ordered Sr₀.₅Ca₀.₅As (space group P-62m), temperature: 300, grain: 50, mass of: Sr, mass: 40.1 / Boltzmann equation in r²SCAN+rVV10, with Sr's mass set to 40.1 / κl,avg (300 K, BTE, r2SCAN, mass of one element modified) 4.79 W/m·K / maximum directional κL at room temperature from the r2SCAN phonon Boltzmann transport equation with one element's mass modified 4.91 W/m·K / κ_lat along the lowest-conductivity axis (T = 300 K, BTE, r²SCAN, mass of one atomic species changed) 4.55 W/m·K / κ_lat anisotropy ratio (max/min) at room temperature from the r2SCAN phonon BTE with mass substitution on a single element 1.08 / direction-averaged κL at room temperature without isotope scattering (r2SCAN phonon BTE, modified atomic mass for one element) 4.81 W/m·K / average frequency-normalised phonon broadening at room temperature from Boltzmann transport in r2SCAN with a modified mass for one element 1.4 %
AlB₂O₆Rh (space group R-3), temperature: 300, grain: 20, mass of: Al, mass: 102.9 / Boltzmann equation in r²SCAN, with Al's mass set to 102.9 / κl,avg (300 K, BTE, r2SCAN, mass of one element modified) 34.85 W/m·K / maximum directional κL at room temperature from the r2SCAN phonon Boltzmann transport equation with one element's mass modified 36.63 W/m·K / κ_lat along the lowest-conductivity axis (T = 300 K, BTE, r²SCAN, mass of one atomic species changed) 31.29 W/m·K / κ_lat anisotropy ratio (max/min) at room temperature from the r2SCAN phonon BTE with mass substitution on a single element 1.17 / direction-averaged κL at room temperature without isotope scattering (r2SCAN phonon BTE, modified atomic mass for one element) 35.09 W/m·K / average frequency-normalised phonon broadening at room temperature from Boltzmann transport in r2SCAN with a modified mass for one element 0.7 %
platinum(IV) oxide (space group Pnnm), temperature: 300, grain: 20, mass of: Pt, mass: 73.0 / Boltzmann equation in r²SCAN, with Pt's mass set to 73 / κl,avg (300 K, BTE, r2SCAN, mass of one element modified) 106.45 W/m·K / maximum directional κL at room temperature from the r2SCAN phonon Boltzmann transport equation with one element's mass modified 233.77 W/m·K / κ_lat along the lowest-conductivity axis (T = 300 K, BTE, r²SCAN, mass of one atomic species changed) 27.18 W/m·K / κ_lat anisotropy ratio (max/min) at room temperature from the r2SCAN phonon BTE with mass substitution on a single element 8.60 / direction-averaged κL at room temperature without isotope scattering (r2SCAN phonon BTE, modified atomic mass for one element) 107.99 W/m·K / average frequency-normalised phonon broadening at room temperature from Boltzmann transport in r2SCAN with a modified mass for one element 0.2 %